Simulation summary

r2SCAN predicts that an In atom (bonded to 4 O; 3.47 Å from the defect) at an O vacancy holding two H (charge 0; as two H on metals; the missing O was bonded to 3 In; nearest metals In at 1.8 Å, In at 2.2 Å, In at 2.3 Å, In at 3.1 Å and In at 3.3 Å) in In-Zn-O in the amorphous phase (In:Zn at. ratio 5:1) (remark: such values missed their lab check, which had only other elements; a learned potential made the glass; includes a lasting rearrangement of the glass) has a ¹¹⁵In NQCC (C_Q) of -253 MHz and a quadrupole asymmetry parameter η of 0.74.
rev-vdW-DF2//r2SCAN+rVV10 gives the reaction NH2* + H2O2 → OOH* + NH3 (surface group's replacement) on AlN(10-10) with every surface Al capped by one NH2 and every surface N by one H (periodic cell with a 0.93 nm² cross section) (remark: not checked against measurements; other bonds change too) an E_rxn (non-interacting reactants to non-interacting products) of -0.78 eV and a reaction energy from isolated reactants to adsorbed products (before desorption) of -0.05 eV.
HSE06 on r2SCAN+rVV10 geometries predicts that the polar Pca2₁ phase of HfO2 with 12.5 cat.% Tb and compensating vacancies on 3.12% of O sites (zero stress, single Hf28Tb4O62 SQS cell, homogeneous polarization switching with polar and spacer layers interchanged) (remark: not checked against measurements) has a barrier height for polarization switching of 46.9 meV per formula unit.
PBEsol ΔSCF on r2SCAN+rVV10 geometries predicts that a surface Hf atom (bonded to 3 O and 4 F, and to N of the adsorbate; 2.6 Å below the adsorbate-free surface's top heavy atom) beside intact adsorbed Hf(NMe2)4 on amorphous HfO2 with 6.7 F per nm² (coverage 0.84 per nm²) (remark: its lab check passed, but had no case like this; one small patch, and a learned potential made the glass; the surface is metastable, as it has a lower form; its calibration, in a metal, may not carry over; less sure for a transition metal in a compound) has an E_B(Hf 4f7/2) (adsorbate-free surface E_vac = 0, calibrated to one experimental line) of 22.10 eV.
r2SCAN+rVV10 gives a single Cu atom adsorbed at an A-type, square-microfaceted step of Os(0001) (remark: this method missed its lab check on metal adatoms) an adatom binding energy at the foot of the step, relative to the free atom (negative if bound) of -4.709 eV.
rev-vdW-DF2 gives adsorbed cyclo-CCCH2CHCCCHCH on the (100) surface of iridium a minimum bond length from adsorbed-species carbon to surface iridium of 2.05 angstrom and a largest C-C bond length inside the adsorbate of 1.53 angstrom.
r2SCAN predicts that a Zn atom (bonded to 5 O at 1.85 to 2.32 Å) in Ga-Zn-O in the amorphous phase (Ga:Zn at. ratio 1:5) (non-defective cell, melt-quench realization 3) (remark: such values missed their lab check; a learned potential made the glass) has a ⁶⁷Zn quadrupole coupling C_Q (eQV_zz/h) of -32.5 MHz and a quadrupole asymmetry parameter η of 0.37.
r2SCAN gives Mn substituting for Mo at the (211) twin boundary in C11b MoSi2 (substituting on the most compressed Mo site, one solute atom per 0.85 nm²) (remark: not checked against measurements) a bulk-to-segregation-site energy difference for the solute, substitutional in bulk MoSi2 as reference (negative = exothermic segregation) of -0.21 eV.